formula	symmetry	system	theory	remark	result
F_i in low-density a-InGaZnO₄ (ρ = 4.75 g/cm³)	-	at a site where it rests at charge -1 as a fluoride ion, with F bonded to Zn at 1.96 Å, Zn at 2.15 Å, Zn at 2.27 Å, Fermi level at the conduction band minimum, against ½F2	HSE06 (relaxed in HSE06)	a learned potential made the glass; not checked against measurements; one site in one model	charged-state formation energy (q = -1) -3.55 eV
a-In–Ga–Zn–O with cation ratio In:Ga:Zn = 2:1:2	-	In atom (bonded to 6 O at 2.08 to 2.49 Å), defect-free, quenched sample 2	DFT-r2SCAN	such values missed their lab check, which had only other elements; a learned potential made the glass	C_Q (e²qQ/h) of ¹¹⁵In 267 MHz; quadrupolar asymmetry 0.55
diamond cubic silicon	-	Pt_{Si}-B_{Si}, charge +1, atom: Si with 1 Pt at 2.38 Å and 3 Si at 2.38 to 2.39 Å, 2.4 Å from the defect	HSE06 ΔSCF on r2SCAN geometries	such values missed their lab check; one k-point can split like atoms by about 0.3 eV; the frozen core may make Si's shifts 10 to 20% too large	Si 2p binding energy shift with respect to the pristine bulk 0.74 eV
dangling bond of As3≡Ga• type near the GaAs(110)/HfO₂ interface	-	1.0 Å into the GaAs from interface 1, the upper (110) face of GaAs against HfO2, total charge 0, reaction: Ga• + H2 → Ga-H + H	LC-ωPBE	one path at one site in one model; the H2 is bound to the site; the released atom ends up bonded, not free; an end point may not be fully relaxed; the products have a lower arrangement; not checked against measurements	E_FS relative to neutral DB + H₂(g) 0.67 eV
ZrO₂ in the tetragonal P42/nmc structure with La replacing 12.5% of the cations, charge-balanced by vacancies on 3.12% of the O sites	-	clamped to the polar phase's (001) plane at +2% biaxial strain, in its own lowest orientation, one quasi-random Zr28La4O62 cell	DFT (LDA)	not checked against measurements; the tetragonal cell is distorted, and is tetragonal only on average	shortest axis of the pseudocubic unit cell 5.048 Å; intermediate edge length of the pseudocubic cell 5.195 Å; max(a_pc, b_pc, c_pc) 5.308 Å
gaseous n-C6H14	-	name: hexane	binary-encounter-Bethe (BEB) theory on Hartree-Fock orbitals with an ωB97M-V threshold	not checked against measurements	peak position of the electron-impact ionization cross section 75 eV
OH-covered Ni(111)	-	0.85 nm² cell	r2SCAN+rVV10//rev-vdW-DF2	not checked against measurements; its magnetic state may differ from rev-vdW-DF2's	mean formation energy per adsorbate at 4.7 per nm², against H₂O(g) and H₂(g) -0.76 eV; mean formation energy per adsorbate at 7.1 per nm², against H₂O(g) and H₂(g) -0.56 eV; mean formation energy per adsorbate at 9.4 per nm², against H₂O(g) and H₂(g) -0.50 eV
gas-phase reaction Hf(NHtBu)(NMe2)3 → Hf(NMe2)3 + NHtBu	-	-	a collision-limit estimate on ωB97M(2)//PBE0-D3(BJ)	not checked against measurements	common logarithm of an upper bound on the high-pressure-limit rate constant in s⁻¹ at 200 °C -27.6; common logarithm of an upper bound on the high-pressure-limit rate constant in s⁻¹ at 300 °C -19.2; common logarithm of an upper bound on the high-pressure-limit rate constant in s⁻¹ at 400 °C -13.4
a-InZnO (In:Zn = 1:5)	-	Zn atom (bonded to 4 O; 2.71 Å from the defect) at interstitial H (charge -1; as a hydroxyl; nearest metals Zn at 2.3 Å, Zn at 2.3 Å, Zn at 2.6 Å, Zn at 2.7 Å and Zn at 2.9 Å)	LAK on r2SCAN geometries	such values missed their lab check; a learned potential made the glass; it may ionize in a larger cell; metals trap two of the electrons, and in HSE06 such forms are almost never as stable as charge +1	⁶⁷Zn quadrupolar coupling constant C_Q -17.8 MHz
a-InGaO (In:Ga = 3:1)	-	O atom (bonded to 2 In and 1 Ga at 1.87 to 2.17 Å), defect-free, quenched sample 3	r2SCAN with semicore states	such values missed their lab check; a learned potential made the glass	NQCC C_Q for ¹⁷O 5.54 MHz
a-In–Ga–Zn–O with cation ratio In:Ga:Zn = 1:1:4	-	Zn atom (bonded to 4 O; 3.70 Å from the defect) at an O vacancy (charge 0; the missing O was bonded to 4 Zn; nearest metals Zn at 1.5 Å, Zn at 1.8 Å, Zn at 1.9 Å, Zn at 3.2 Å and Zn at 3.3 Å)	DFT-r2SCAN	not checked against measurements; a learned potential made the glass; with the core hole its sign may differ	Zn 1s BE shift (initial state only) vs. mean Zn BE of the defect-free film -0.38 eV; ΔE_B(Zn 1s, initial state) with respect to the same site in the defect-free cell -0.18 eV
palladium silicide (Pd₂Si)	P-62m, no. 189	free-standing [2-1-10] nanowire (d = 0.47 nm), 8 atoms per repeat, as Pd5Si3, 300 K, current along the wire	PBEsol + non-self-consistent spin-orbit coupling on rescaled r2SCAN geometries	not checked against measurements; partly reconstructed from the ideal cut; functionals differ widely on its moments	ballistic conductance for a Fermi level shift of -0.2 eV 1.19 G₀; ballistic conductance for a Fermi level shift of -0.1 eV 1.54 G₀; ballistic conductance for a Fermi level shift of +0.1 eV 1.47 G₀; ballistic conductance for a Fermi level shift of +0.2 eV 1.03 G₀
Al(CH₃CH(CH₂)CH₃)Cl₂ adsorbed on Al/Ir-terminated IrAl(110)	-	-	r2SCAN+rVV10//rev-vdW-DF2	the same calculation in rev-vdW-DF2 missed its lab check	binding energy to the surface (negative if bound) -2.39 eV; reaction energy to form it from solid aluminum and gaseous CH₄, HCl and H₂ -1.75 eV
pristine tungsten (110) substrate	-	N atom (in C8H23HfN4; bonded to 2 C and Hf) of reacted Hf(NMe2)4 (split into C8H23HfN4 (on W) and H (on W)), coverage 0.88 per nm²	RPBE ΔSCF on r2SCAN+rVV10 geometries	its lab check passed, but had no case like this; other products may be lower; the hole is probably overscreened in this small cell; a charge-transfer final state, so the main line may lie higher	Fermi-referenced N 1s XPS binding energy calibrated to a single measured peak 398.16 eV
a-In–Ga–Zn–O with cation ratio In:Ga:Zn = 1:2:1	-	In atom (bonded to 4 O and 1 H; to 5 O without the defect; 1.93 Å from the defect) at an O vacancy holding one H (charge +1; as H on metal; the missing O was bonded to 1 In, 1 Ga and 1 Zn; nearest metals Ga at 1.8 Å, In at 2.1 Å, Zn at 2.5 Å, Ga at 2.8 Å and Zn at 3.4 Å)	DFT-r2SCAN	such values missed their lab check, which had only other elements; a learned potential made the glass	C_Q (e²qQ/h) of ¹¹⁵In 43 MHz; quadrupolar asymmetry 0.50
amorphous SiO2 with 4.1 OH per nm²	-	tris(tert-butoxy)(hydroxy)silane adsorbed, 1.45 nm² cell	rev-vdW-DF2//r2SCAN+rVV10	not checked against measurements; one patch of a glass that a learned potential made; the slab has a lower form	molecular E_ads, negative for exothermic adsorption -1.44 eV
gas-phase reaction SiCl2I2 → SiCl2 + I2	-	-	optB88-vdW//PBE0-D3(BJ)	the same calculation in ωB97M-V missed its lab check on main-group barriers	activation enthalpy at 298 K (one step) 253.4 kJ/mol
a-In–Ga–Zn–O with cation ratio In:Ga:Zn = 3:1:2	-	O atom (neighbours Ga at 1.87 Å (which has 4 O), Zn at 1.96 Å (4 O), Zn at 2.04 Å (4 O), In at 2.17 Å (5 O)), defect-free, quenched sample 1	LAK ΔSCF on r2SCAN geometries	not checked against measurements; a learned potential made the glass	E_B(O 1s) − ⟨E_B(O 1s, defect-free film)⟩ 0.66 eV
amorphous Al2O3 with 7.2 OH per nm², carrying the product of O-H* + Ru(PhEt)(Et-chd) → O-Ru(PhEt)(Et-chd·H)*	-	H2 adsorbed, 1.11 nm² cell	HSE06-D3(BJ)//r2SCAN+rVV10	not checked against measurements; one patch of a glass that a learned potential made; the slab has a lower form	molecular E_ads, negative for exothermic adsorption -0.13 eV
4H-silicon carbide	-	In_{Si}, 4H polytype, hexagonal (h) Si site, charge -1, no free-carrier scattering, 1e20 defects/cm³	HSE06 (partly with r2SCAN force constants) + T-matrix and Boltzmann transport	the same calculation in r2SCAN missed its lab check on dopants that give free carriers; the defect's scattering is probably a little low; from a small supercell, whose images affect the defect strongly	defect contribution to the mean phonon scattering rate at 2 THz 1.2 ns⁻¹; defect contribution to the mean phonon scattering rate at 3 THz 13 ns⁻¹; defect contribution to the mean phonon scattering rate at 4 THz 270 ns⁻¹; defect contribution to the mean phonon scattering rate at 6 THz 120 ns⁻¹; defect contribution to the mean phonon scattering rate at 8 THz 67 ns⁻¹; defect contribution to the mean phonon scattering rate at 12 THz 75 ns⁻¹
gaseous CF2=CH⁺	-	triplet, cation of: 2,2-difluorovinyl radical	ωB97M-V//ωB97X-D3(BJ)	a ground state's spin is unsure	singlet energy relative to the triplet (without ZPE) 0.14 eV
reaction 7/3 Al(CH3)3(g) + TiF4(g) → TiAl(s) + 4/3 AlF3(g) + 7/2 C2H6(g)	-	-	rev-vdW-DF2	this method missed its lab check, putting depositions too far uphill	electronic energy change of the reaction, ΔE -2.28 eV; Gibbs reaction energy at 200 °C, all gases at 1 bar each -2.14 eV; Gibbs reaction energy at 300 °C, all gases at 1 bar each -2.16 eV; Gibbs reaction energy at 400 °C, all gases at 1 bar each -2.17 eV
titanium at the coincidence-lattice interface of copper (111) with the nitrogen-terminated (0001) face of WC-type TaN	-	one solute atom per 0.66 nm², matched at 4:3 surface cells, rotated by 30°, TaN strained by -0.6% and -0.6%	DFT-PBEsol	not checked against measurements; an idealized interface, with no sites tried inside the TaN; the two sides sheared, so it depends on the coverage	minimum segregation energy over all sites, relative to a substitutional site in bulk Cu (negative if bound) -3.01 eV
single Pd atom on freestanding 1H-WSe₂ monolayer with one Se vacancy in the top Se layer	-	at the transition state for passing through	r2SCAN+rVV10	-	Δz from the sheet mid-plane (positive upward) -0.93 Å; electrons lost by Pd according to Bader charge analysis -0.33 e; Hirshfeld magnetic moment of Pd 0.00 μB; total magnetic moment 0 μB; closest Pd–W distance 2.36 Å; closest Pd–Se distance 2.38 Å
interstitial N₂ molecule in amorphous In-Ga-Zn oxide (In:Ga:Zn = 2:1:3)	-	Fermi level at the conduction band minimum, against N2 gas	DFT-r2SCAN	a learned potential made the glass; not checked against measurements; without dispersion	SD of E_f over sites next to voids (q = 0) 0.58 eV
the gas-phase reaction SiPh(OMe)3 → SiPh(OMe)2 + OMe	-	-	CCSD(T)//PBE0-D3(BJ)	not checked against measurements	enthalpy of bond dissociation at 298 K 518.5 kJ/mol
C54 titanium disilicide	-	S_{Si}	RPBE	not checked against measurements	lowest eigenvalue of the elastic dipole tensor (positive for lattice expansion) -2.7 eV; intermediate eigenvalue of the elastic dipole tensor (positive for lattice expansion) -0.1 eV; largest principal value of the elastic dipole tensor (positive for lattice expansion) 0.8 eV
gaseous GeH(NH2)3⁺	-	doublet, cation of: triaminogermane	ωB97X-D3(BJ)	-	Ge–H interatomic distance (central atom to ligand) 1.510 Å; shortest central atom–ligand distance d(Ge–N) 1.763 Å; center-to-ligand d_max(Ge–N) 1.865 Å; smallest H–Ge–N valence angle 112 °; largest H–Ge–N bond angle 118 °; θ_min(N–Ge–N) 85 °
interstitial H near the interface of amorphous Al2O3 on β-Ga2O3(-201)	-	1.1 Å into the amorphous Al2O3 from interface 2, bonded to 1 O at charge +1, bonded to 1 Ga at charge -1	DFT-HSE06	one site in one model; one charge is only metastable; the H stays a proton, with its electrons on the stack's own atoms; this method missed its lab check; includes rebonding	vertical level above valence band of β-Ga2O3 (charge 0 to +1) 2.69 eV; ionic relaxation energy in charge state +1 after a vertical transition from charge state 0 2.61 eV; offset ΔQ of the potential energy minima in the configuration coordinate diagram, +1/0 6.9 amu^½ Å
the reaction CH3C(CH2)N* → CH3C(CH)N* + H* on Mo(110)	-	-	RPBE//rev-vdW-DF2	not checked against measurements	reaction energy at infinite separation of the adsorbed species -0.39 eV
monoclinic zirconia	-	N_{O}-Ge_{Zr}, charge -1, on the O site with 4 Zr at 2.15 to 2.27 Å, atom: Zr with 6 O at 2.06 to 2.28 Å and 1 N at 2.26 Å, 2.3 Å from the defect	r2SCAN ΔSCF	such values missed their lab check, which had only other elements	Zr 3d binding energy shift with respect to the pristine bulk -0.61 eV; initial-state Zr 3d binding-energy shift with respect to the pristine crystal -0.51 eV; final-state contribution to the Zr 3d core-level shift relative to the perfect crystal -0.10 eV
[Mn(NH₂OH)₂(H₂O)₄]²⁺ dissolved in water	-	octahedral, sextet, ligand bound by 1 O on N and 1 amine N, protonated at O on N and amine N; ligand, in any protonation state: hydroxylamine	ωB97M-V/SMD//B3LYP-D4 with no outer waters	-	highest occupied MO energy -9.154 eV; LUMO eigenvalue (state may have diffuse character) 0.377 eV; solvation energy from a continuum solvent model -886.5 kJ/mol; molecular dipole moment referenced to the center of mass 11.65 D